Computed values

With DD-PBE0 on HSE06 geometries, we obtain for a P_N center in β-silicon nitride [P6₃/m, no. 176] (charge -1, spin 1/2, on the N site with 3 Si at a mean 1.74 Å, about C1 symmetry, nucleus: Si with 3 N at 1.75 to 1.76 Å, 1 P at 2.18 Å and 1 Si at 2.45 Å, with the most spin) (remark: this charge is never the stable one) a net spin on the atom (in its Voronoi cell) of 0.326 electrons.

Calculations on a Hᵢ-Hᵢ pair in monoclinic hafnium oxide [P2₁/c, no. 14] (charge +1, spin 1/2, about C1 symmetry, nucleus: Hf with 7 O at 2.03 to 2.28 Å, 3.55 Å from the atom with the most spin) with r2SCAN on HSE06 geometries (remark: this charge is never the stable one) yield a net spin on the atom (in its Voronoi cell) of 0.015 electrons.